DFT results

compound, space group, case, functional, remark, result, lab value
ordered Ge2.5Si0.5N4, "R-3m, no. 166", under biaxial strain of +3% in the (0001) plane, PBE+D3(BJ), -, computed minimum direct band gap 1.653 eV, -
Ge2SnN4, "P21/m, no. 11", -, HSE06@PBE, -, computed bandgap 2.52 eV, -
CaZn2P2, P-3m1, -2% biaxial strain in the (0001) plane, PBEsol+D3(BJ), -, hole eff. mass (directional harmonic avg.) 0.220 m0; energy relative to the unstrained structure 9.873 meV atom⁻¹; direction-averaged in-plane stress σip (positive for tension) -4.340 GPa, -
cubic BaZrO3, "Pm-3m, no. 221", starting from the Amm2 structure, HSE06@PBE, -, computed bandgap 5.06 eV, band gap 5.3 eV (cubic perovskite)
LaYCu2Sb4, "P4mm, no. 99", "under biaxial strain of +2.4% in the (110) plane, other dimensions fixed", PBEsol, -, average nearest-neighbor distance ⟨dNN⟩ 2.888 Å; shortest Cu–X distance (X in the first shell) 2.660 Å; d_max from Cu to its first coordination shell 2.661 Å, -
PtSn2, P-3m1, -, PBE+D3(BJ), without LO-TO splitting, ω_max(Γ) 164 cm^-1, -
Mg4ZnO5, I4/m, -, MACE-MPA-0 (machine-learned potential), without LO-TO splitting, ω_max(Γ) 492 cm^-1, -
ordered Hg0.5Zn0.5Te, "R3m, no. 160", under biaxial strain of +2.4% in the (11-20) plane, PBE, -, a-axis length 4.599 Å; c 22.81 Å; mass per unit volume 6.348 g cm⁻³; average nearest-neighbor distance ⟨dNN⟩ 2.759 Å; shortest Hg–X distance (X in the first shell) 2.863 Å; d_max from Hg to its first coordination shell 2.896 Å, -